First-principles data

At the MS0 level, neutral interstitial Y in La-Y-Sc compound LaYSc6 (P-6m2) (24 atoms/cell) shows an electronic DOS in a window of about ±0.4 eV centered on the Fermi energy of 1.340 states/eV per atom.
According to DFT-r2SCAN, a neutral vacancy on the C sublattice (site 1 of 4) in SnSi5C4Ge2 (Pmm2) (48-atom supercell, elemental reference states) has a formation energy E_f of -0.50 eV.
According to DFT-HSE06, a (110)-oriented surface of barium arsenide (Ba2As) (Fm-3m) (10.9 Å slab) has a work function φ of 2.34 eV.
According to DFT-PBEsol, the Ag-Au-Cu compound Ag7Au2Cu (Pm) has an atomic volume of 16.2 A^3/atom.
According to r2SCAN+D3(BJ), Si incorporated on the Se sublattice (site 2 of 2) in 3R-gallium selenide (1 in every 14 substituted) has a lattice parameter a of 3.787 Å, a c-axis lattice parameter of 23.54 Å, an average of the 3 shortest interatomic distances from the doping site of 2.346 Å and a relative change in mean atomic volume of -0.635 %.
At the DFT (LDA) level, a (311)-oriented surface of Pt-In compound PtIn2 (Fm-3m) (9.6 Å slab) (remark: doubtful: it includes the strain energy of another functional's geometry) shows a γ_surf of 1.44 J m⁻².
According to DFT-r2SCAN, Ge substituting for P (site 2 of 2) in Cu3P2O8 (R3) (1 in 4) (remark: not the ground state) has a largest local magnetic moment (spin contribution) of 0.674 μB.
At the DFT-r2SCAN level, a (100)-oriented slab of Ba-Pd-Sn compound BaPdSn3 (approximately 10 Å thick, with Au on the outermost Pd sites) (remark: doubtful) shows an electronic DOS in a window of about ±0.2 eV centered on the Fermi energy of 0.303 states/eV per atom.
According to DFT-r2SCAN, the (100) surface of SrAu2SiSe4 (I222) (9.8 Å film) has a calculated band gap of 1.97 eV.
At the TM level, V substituting for Ca in Ca2SnO4 (Pbam) (1 in 8) shows a net spin magnetization integrated over the cell of 2.937 μB and a largest local magnetic moment (spin contribution) of 2.492 μB.
According to DFT-PBEsol, the (100) surface of YAsO (Imm2) (5.9 Å film) (remark: doubtful: the cell's symmetry or starting geometry may have kept it from a lower structure) has an electronic DOS in a window of about ±0.2 eV centered on the Fermi energy of 0.228 states/eV per atom.
According to MACE-MPA-0 (machine-learned potential), V4NiPd2 (Cmmm) has an E_f of -0.05 eV/atom.